Simulation summary

Crystal; System; Method; Remark; Result
CH3 adsorbed on Co/Si-terminated CoSi(100) precovered with 13.7 Si per nm²; 1.17 nm² cell; rev-vdW-DF2; this method missed its lab check on clean surfaces; "E_ads (negative if bound) -2.87 eV; weakening of adsorption relative to the clean surface (positive if weaker) -0.58 eV"
amorphous In-Zn oxide (In:Zn = 2:1); "In atom (bonded to 5 O; 2.48 Å from the defect) at an O vacancy (charge +2; the missing O was bonded to 3 In and 1 Zn; nearest metals In at 2.3 Å, In at 2.5 Å, In at 2.6 Å, In at 2.8 Å and Zn at 2.9 Å)"; r²SCAN; "such values missed their lab check, which had only other elements; a learned potential made the glass; includes a lasting rearrangement of the glass"; "nuclear quadrupole interaction constant C_Q(¹¹⁵In) -187 MHz; EFG asymmetry parameter η 0.22"
α-cristobalite SiO₂(101) surface with 4.9 single silanol groups/nm²; "reaction O-GeF3* + H2O → O-GeF2(OH)* + HF (co-reactant's ligand exchange; following O-H* + GeF4 → O-GeF3* + HF; the grafted Ge is bonded to one O of the surface), simulation cell of area 1.63 nm²"; HSE06-D3(BJ)//r²SCAN+rVV10; -; energy of the slab's lowest unoccupied state relative to the vacuum level after reaction and removal of any gas-phase product -1.89 eV
fluorinated monoclinic HfO2(-111), with 18.3 F per nm²; ligand transfer F* + SiFCl3 → Cl* + SiF2Cl2, which hands Cl to a top Hf atom (originally bonded to 5 F and 3 O), 1.31 nm² cell; HSE06-D3(BJ)//r²SCAN+rVV10; "not checked against measurements; other bonds change too; the product has a lower form; the starting site has a lower form; the surface is metastable, as it has a lower form"; "reaction energy from the separated reactants to the separated products 0.64 eV; desorption energy of the gaseous reaction product 0.85 eV"
Si(001)-(2×1) surface terminated with hydrogen except at the reaction site; "band of the C-Si stretch of SiH3 bonded to C (mixed with the symmetric Si-C stretch of C bonded to four Si; one mode per cell) at the reacting site after the step Si2H6(g) → SiH3* + SiH3* (at the two atoms of one dimer (bare Si and bare C)), simulation cell of 2.4 nm²"; r²SCAN+rVV10; the product may have lower forms; "ω_harm 785 cm-1; harmonic wavenumber ν̃ of the deuterated analogue (D instead of H) 784 cm-1"
F/W(110) with 14.2 F per nm² added to the bare surface; one impact of a neutral 15 eV Ar atom, θin = 0°, aimed 0.1 Å from the topmost atom, here F, along a line 0.08 Å from F 1.6 Å above the top and 1.37 Å from W in the top level, surface at 0 K, at peak projectile force; r²SCAN; "not checked against measurements; one trajectory, not a mean"; potential energy referenced to the undisturbed surface and a distant projectile 6.45 eV
monoclinic ZrO₂; Mn(Zr), charge -1, spin 2, about C1 symmetry, nucleus: Zr with 7 O at 2.06 to 2.31 Å, 3.3 Å from the atom with the most spin; r²SCAN on HSE06 geometries; "hardly checked against measurements for such a metal; the isotropic part lacks core polarization; in a test radical the isotropic part was over 25% off the all-electron value"; b(⁹¹Zr) (axial hf coupling, A∥ = a + 2b) -0.32 MHz
a shorted capacitor of wurtzite Al0.67Sc0.33N (0001) between Pt(111) electrodes; 8 cation planes thick, ordered alloy with zigzag chains of the rarer cation, fcc Pt strained to fit the film, single domain, with 1/3 O added for each outermost cation at its top interface, polarized away from the top interface, at the interface that the polarization points toward; r²SCAN+rVV10; "not checked against measurements; an interface reacted"; "areal number density of film Al to electrode Pt contacts 7.2 per nm²; closest Al(film)···Pt(electrode) contact 2.52 angstrom; interatomic distance averaged over Al(film)···Pt(electrode) contacts 2.53 angstrom; areal number density of film Sc to electrode Pt contacts 14.5 per nm²; closest Sc(film)···Pt(electrode) contact 2.68 angstrom; interatomic distance averaged over Sc(film)···Pt(electrode) contacts 3.12 angstrom"
pristine GaP(110); "etch step *PH2 + *PH → *P + PH3(g) (PH3 forming from PH2 and a neighbouring PH; once the site has reacted with 3 HF), in-plane cell area of 1.25 nm²"; transition-state theory on RPBE//r²SCAN+rVV10; "not checked against measurements; the initial surface may have a lower form; the products lie above the transition state"; "log10(k/s⁻¹) for barrier crossing at 25 °C 3.6; log10(k/s⁻¹) for barrier crossing at 250 °C 7.7; log10(k/s⁻¹) for barrier crossing at 600 °C 9.9"
HfS₂ (P-3m1) with 2.08% As substitution for S (6.2×10²⁰ cm⁻³); neutral dopants periodically arranged in the layered bulk, cell fixed to the undoped r2SCAN+rVV10 one, spin-orbit interaction omitted; HSE06 on r²SCAN+rVV10 geometries; "not checked against measurements; the valence band edge is ill-defined"; "calculated second-lowest minority-spin impurity band in the forbidden gap, mean energy relative to the valence band edge 1.09 eV; calculated E_bottom of the second-lowest minority-spin in-gap impurity band measured from the VBM 1.07 eV; calculated upper edge of the second-lowest minority-channel impurity band within the gap, above the valence-band edge 1.13 eV; filling of the second-lowest spin-minority impurity band within the gap 0.0 %; on-site As weight of the second-lowest spin-minority impurity band within the band gap 34 %; share of the second-lowest minority-spin intragap impurity band carried by the host atoms adjacent to the As dopant 24 %"
bare Ir(100) following sulfur adsorption, 13.6 × 10¹⁴ cm⁻² S added; cell area 1.18 nm²; r²SCAN+rVV10; a rebuilt layer, which a real surface needn't reach; "avg. Bader partial charge prior to modification, surface Ir binding 2 added S -0.04 e; mean Bader charge of surface Ir bonded to 2 added S, after modification 0.15 e; initial mean bond distance to back-bonded Ir neighbours, intact bonds, for surface Ir that takes up 2 added S 2.680 angstrom; average length of the unbroken Ir–Ir back bonds after surface modification, for surface Ir atoms with 2 added S attached 2.739 angstrom"
Hf-O bond breaking by H₃PO₄(aq) in HfO₂ modeled as a Hf(OH)₃-OHf(OH)₃ cluster; plus 6 explicit H2O, etchant conc. 1 M, route beginning with attachment of the incoming group to the metal; B3LYP-D4/C-PCM; "this method missed its lab check; a lower path may exist; rough, as its top isn't a saddle; the metal has fewer neighbors than in many solids, so may react far more easily than its film; the metal may hold too few waters; ωB97M-V's barriers on metals are below measured ones; forms with a further bridge, which can be much lower, were left out"; Gibbs energy change at 25 °C on going from the structure at the foot of the ωB97M-V barrier to the one at its top 45.9 kJ mol⁻¹